DFT results

[HSE06] V4Mn5O12 (C2/c, #15) (remark: doubtful: it includes the strain energy of another functional's geometry): formation energy per atom = -2.33 eV per atom
[HSE06] PtPd2Sn (P4/mmm, #123) (remark: doubtful: it includes the strain energy of another functional's geometry): formation energy per atom = -0.65 eV per atom
[r2SCAN] ZrCd2 (I4_1/amd, #141): formation energy per atom = -0.11 eV per atom
[BEEF-vdW] NbZnNO (P4/nmm): formation energy per atom = -0.61 eV per atom
[vdW-DF-cx] YSc2P3 (I4/mmm): formation energy per atom = -1.62 eV per atom
[HSE06] Mg2ZnHgTe4 (Aem2, #39): formation energy per atom = -0.73 eV per atom
[r2SCAN] IrPd3 (Pm-3m, #221): formation energy per atom = 0.15 eV per atom
[optB88-vdW] Zr2V4TaMoGe4 (I4mm) (remark: doubtful: it includes the strain energy of another functional's geometry): formation energy per atom = -0.40 eV per atom
[MACE-MPA-0 (machine-learned potential)] TaW2 (P6_3/mmc, #194): formation energy per atom = 0.06 eV per atom
[r2SCAN] CsSrCaO6I (R3, #146) (remark: doubtful: two programs disagree under PBEsol): formation energy per atom = -1.92 eV per atom
[PBEsol] Lu4CSeS (Imma, #74): formation energy per atom = -1.17 eV per atom
[r2SCAN] Cd3Hg4Se2Te5 (R3m, #160): formation energy per atom = -0.38 eV per atom
[optPBE-vdW] LaYMnRh2 (Pmmm) (remark: doubtful: it includes the strain energy of another functional's geometry): formation energy per atom = -0.57 eV per atom
[r2SCAN] MnNi2Bi (P4/mmm, #123): formation energy per atom = 0.11 eV per atom
[MACE-MPA-0 (machine-learned potential)] LaCu2As2 (P-3m1, #164): formation energy per atom = -0.63 eV per atom
[HSE06+D3(BJ)] Ge2H2Cl4 (P2_1/c, #14) (remark: doubtful: it includes the strain energy of another functional's geometry): formation energy per atom = -0.66 eV per atom